We ran SevenNet-0 (machine-learned potential) on the Ta2HfSi6 (001) surface (space group C222) (film thickness 19.9 Å) and found that its surface energy σ is 1.56 J/m2. When A15 PbNb3 is calculated with DFT (r2SCAN), the average DOS within approximately ±0.4 eV of the Fermi level is 1.085 states/eV per atom. We ran revPBE+D3(BJ) on Al2B3P5 (space group Cm) and found that its calculated band gap Eg is 0.62 eV. We ran PBE0@PBE on Ga3As2Sb (space group Imm2) and found that its calculated band gap Eg is 1.33 eV.